PET-OMat-S (machine-learned potential) run on Ti4CrFe2Ni in R3m, (11-20) surface, 4.2 Å film finished: surface energy = 2.0 J/m2
vdW-DF-cx run on Pd4Au3Ag2In3 in Imm2, (010) surface, 12.6 Å film (remark: doubtful: it includes the strain energy of another functional's geometry) finished: surface energy = 1.5 J/m2
PBEsol run on tetragonal Cu5Ni in P4/mmm, (110) facet, 7.1 Å thick layer finished: surface energy = 2.0 J/m2
PBEsol run on monoclinic Co4Fe in C2/m, (100) facet, 10.7 Å thick layer finished: surface energy = 2.9 J/m2
PET-OMat-S (machine-learned potential) run on tetragonal Al2NiTa in I-4m2, (100) facet, 3.8 Å thick layer finished: surface energy = 1.7 J/m2
MACE-MPA-0 (machine-learned potential) run on orthorhombic AlB2N2P in Imm2, (100) facet, 6.7 Å thick layer finished: surface energy = 0.8 J/m2
LDA run on MnBi in P63/mmc, (10-10) surface, 14.9 Å film (remark: doubtful: it includes the strain energy of another functional's geometry) finished: surface energy = 1.0 J/m2
MACE-MPA-0 (machine-learned potential) run on Pt2Mo-type Ni2V, (001) facet, 11.1 Å thick layer finished: surface energy = 2.6 J/m2
PBE run on rock-salt ClK in Fm-3m, (001) facet, 12.5 Å thick layer (remark: doubtful: it includes the strain energy of another functional's geometry) finished: surface energy = 0.1 J/m2; vs measured: surface energy = 0.11 J/m² ((001) face, extrapolated to 0 K, cleavage or contact angle)
PBE run on monoclinic ordered Hf0.5Zr0.5O2 in P2_1/m, (010) facet, 3.6 Å thick layer (remark: doubtful: it includes the strain energy of another functional's geometry) finished: surface energy = 0.8 J/m2
PBEsol run on Sc3RuC4 in Immm, (100) surface, 4.9 Å film finished: surface energy = 2.4 J/m2
PBEsol run on tetragonal As2Fe2K in I4/mmm, (101) facet, 3.6 Å thick layer finished: surface energy = 1.0 J/m2